Simulation summary

## hexagonal titanium digermanide (TiGe2) in P6/mmm, hexagonal
PET-OMat-S (machine-learned potential) results
total-energy difference E − E_Immm: 180.0 meV/atom

## hexagonal LiC in P63/mmc, hexagonal
PBEsol+D3(BJ) results
remark: doubtful: it includes the strain energy of another functional's geometry
total-energy difference E − E_Immm: 2058 meV/atom

## InBi in Pm-3m
r²SCAN results
remark: doubtful: it includes the strain energy of another functional's geometry
total-energy difference E − E_Immm: 107.0 meV/atom